First-principles data

We ran DFT (r2SCAN) on the (11-20) CuPt-ordered In2AsSb surface (film 8.9 angstroms in thickness) and found that its electron affinity is 3.95 eV.
When the (111) Cl6 Cs2 Ge1 surface (space group Fm-3m) (film 22.8 angstroms in thickness) is calculated with LAK, the electron affinity is 4.14 eV.
We ran r2SCAN+D3(BJ) on an ultrathin sheet of delta-GaSe (2 layers thick) and found that its electron affinity is 3.75 eV. When GaSe (phase not stated) is measured, the electron affinity is 3.35 eV.
When the (100) tetragonal SrHfO3 surface (film 11.4 angstroms in thickness) is calculated with DFT (PBEsol), the electron affinity is 2.18 eV.
When the (11-20) wurtzite AlSb surface (film 6.5 angstroms in thickness) is calculated with HSE06@PBE, the electron affinity is 4.31 eV. As measured, AlSb (zincblende, F-43m) has an electron affinity of 3.64 eV (298 K).
We ran r2SCAN+D3(BJ) on a sheet of Th2SeS5 (space group Pm) (2 layers) (remark: doubtful) and found that its electron affinity is 4.48 eV.
When a sheet of W2MoS6 (space group Cm) (3 layers) is calculated with PBE+D3(BJ) (remark: doubtful), the electron affinity is 4.16 eV.
We ran DFT (PBEsol) on the (110) surface of SiCO4 (space group C2221) (4.4 Å film) and found that its electron affinity is 2.28 eV.